Simulation summary

## LiAc₃V₂O₉ [C2]
r2SCAN+U results
electron effective mass m*: 2.50 m_0

## Ti3VW [P-1]
DFT-r2SCAN results
DOS at the Fermi level: 1.00 per eV per atom

## Na2LiAlAs2 [Cmce]
DFT-r2SCAN results
average QTAIM atomic volume of Na: 10.3 Å³
average QTAIM atomic volume of Li: 3.5 Å³
average QTAIM atomic volume of Al: 7.8 Å³
average QTAIM atomic volume of As: 45.4 Å³

## Nd₂O₂S [P3̄m1]
DFT-r2SCAN results
mean Bader charge on neodymium atoms: 2.11 e
mean Bader charge on oxygen atoms: -1.41 e
mean Bader charge on sulfur atoms: -1.40 e

## Sr11Ru4O24 [I41/a]
DFT-r2SCAN results
n-type DOS effective mass: 8.9 m_0
CB effective density of states at 300 K: 6.6e+20 cm^-3
spacing of the two lowest conduction bands in the spin channel of the CBM: 0.00 eV
effective hole mass: 19 m_0
valence band DOS mass: 11 m_0
hole effective density of states (Nv) at 300 K: 9.7e+20 cm^-3

## Ti4NSe5 [C2/m]
DFT-r2SCAN results
average volume per atom: 18.3 Å³/atom

## Co₂PdSe₆ [C2/m]
r2SCAN+rVV10 results
mean Bader charge on cobalt atoms: 0.55 e
mean Bader charge on palladium atoms: 0.27 e
mean Bader charge on selenium atoms: -0.23 e

## K₂PaNpS₄ [P2/m]
r2SCAN+rVV10 results
partial DOS of Pa 6d states at EF per eV and Pa atom: 0.26
partial DOS of Pa 5f states at EF per eV and Pa atom: 0.88
partial DOS of Np 6d states at EF per eV and Np atom: 0.24
partial DOS of Np 5f states at EF per eV and Np atom: 0.16
partial DOS of S 3p states at EF per eV and S atom: 0.022

## ordered Rb₀.₅K₀.₅N₃ [I422]
DFT-r2SCAN results
average volume per atom: 17.6 Å³/atom

## C₁₀H₁₃Cl₃CoN₄ [Cc]
r2SCAN+rVV10 results
magnetisation μ0M: 0.10 T

## C₁₀H₁₀BaO₈S₂ [C2/c]
r2SCAN+rVV10 results
elastic modulus c44: 23.1 GPa
elastic modulus c55: 13.8 GPa
elastic modulus c66: 11.5 GPa
elastic modulus c15: 11.5 GPa
elastic modulus c25: 3.9 GPa
elastic modulus c35: -0.5 GPa

## C2H10F7N2Ta [C2/c]
r2SCAN+rVV10 results
Ta NQCC (absolute value): 607 MHz
frequency of the uppermost Ta NQR line: 127 MHz
electric field gradient Vzz at C: 3.59 ×10²¹ V/m²
ηQ(C): 0.37